First-principles data

Compound & Space group & Functional & Result \\
\hline
ReSbO6 & P21/m & r²SCAN & shortest Re–O bond length 1.84 Å; shortest Sb–O bond length 1.92 Å \\
Nd2PdGa12 & P4/nbm & r²SCAN & d_NN(Ga–Ga) 2.45 Å; shortest Pd–Ga bond length 2.55 Å; shortest Nd–Ga bond length 3.18 Å \\
tetragonal intermetallic Ti₂CoRh & #123 & r²SCAN & shortest Ti–Co bond length 2.64 Å; shortest Ti–Rh bond length 2.64 Å \\
tetragonal LaCu₂Sb₂O₄S₂ & #139 & r²SCAN+rVV10 & shortest Sb–O bond length 2.16 Å; shortest Cu–S bond length 2.34 Å; shortest La–O bond length 2.47 Å \\
Sr4AgIn3 & P4/mmm & r²SCAN & shortest Sr–Ag bond length 3.43 Å; shortest Sr–In bond length 3.49 Å \\
monoclinic CaFe(SO₄)₂ & #12 & r²SCAN+U & shortest S–O bond length 1.46 Å; shortest Fe–O bond length 2.09 Å; shortest Ca–O bond length 2.48 Å \\
rhombohedral ytterbium iridium oxide Yb₆IrO₁₂ & #148 & r²SCAN & shortest Ir–O bond length 1.95 Å; shortest Yb–O bond length 2.15 Å \\
orthorhombic La₂GeBi & #63 & r²SCAN+rVV10 & d_NN(Ge–Ge) 2.92 Å; shortest La–Bi bond length 3.18 Å \\
monoclinic Y₄CuPSe₂ & #10 & r²SCAN & shortest Y–P bond length 2.80 Å; shortest Y–Cu bond length 2.82 Å; shortest Y–Se bond length 2.91 Å \\
triclinic potassium mercury aluminum bromide KHg₂AlBr₄ & #1 & r²SCAN+rVV10 & shortest Al–Br bond length 2.30 Å; d_NN(Hg–Hg) 3.24 Å; shortest K–Br bond length 3.28 Å \\
tetragonal lanthanum manganese antimonide LaMnSb₂ & #129 & r²SCAN+rVV10 & shortest Mn–Sb bond length 2.82 Å; d_NN(Sb–Sb) 3.08 Å; shortest La–Sb bond length 3.31 Å \\
tetragonal GdTbCu₂O₂Te₂ & #99 & r²SCAN & shortest Tb–O bond length 2.27 Å; shortest Gd–O bond length 2.29 Å; shortest Cu–Te bond length 2.65 Å \\
L12 Cu3Al & Pm-3m & r²SCAN & shortest Cu–Al bond length 2.57 Å; d_NN(Cu–Cu) 2.57 Å \\
tetragonal intermetallic Ba₃In₂ & #96 & r²SCAN & d_NN(In–In) 2.91 Å; shortest Ba–In bond length 3.53 Å; d_NN(Ba–Ba) 3.78 Å \\
Sr2GeTe4 & Ama2 & r²SCAN+rVV10 & shortest Ge–Te bond length 2.60 Å; shortest Sr–Te bond length 3.24 Å \\
monoclinic rubidium neodymium promethium sulfide Rb₃Nd₂PmS₆ & #12 & r²SCAN+rVV10 & shortest Pm–S bond length 2.84 Å; shortest Nd–S bond length 2.86 Å; shortest Rb–S bond length 3.32 Å \\